Computed values

Cu on the Ni site at the (011) twin boundary in MnP-type NiSi, 1.51 solute atoms per nm² by RPBE (remark: not checked against measurements) -> E_seg at the most stable site vs. the same site type in bulk NiSi (negative if bound) -0.27 eV